First-principles data

Compound & System & Theory & Remark & Result \\
\hline
AbbA BccB stacking of GaSe-type In$_2$SSe (S-In-In-Se from the bottom) on GaSe-type In$_2$SSe (Se-In-In-S from the bottom) & registry given bottom first, anions in caps & r2SCAN+rVV10 & not checked against measurements & VB maximum position w.r.t. the vacuum above the slab (at 0.11 of the Γ→K segment) -6.056 eV; fraction of the VBM state localized on layer 1 from the bottom 53 %; fraction of the VBM state localized on layer 2 from the bottom 47 %; energy of the conduction band bottom at the zone centre with the top-side vacuum level set to zero -4.366 eV; layer-resolved CBM weight (layer 1, numbered bottom to top) 45 %; layer-resolved CBM weight (layer 2, numbered bottom to top) 55 % \\
a CuInP2S6-type monolayer of CuYP2S6 & relaxed from a polar start, dipole pointing up & PBEsol with spin-orbit coupling & not checked against measurements; another form is lower than the polar one & zone-center VBM energy with the top-side vacuum level set to zero -5.990 eV; E$_C$(K) − E$_{vac}$,top -4.143 eV \\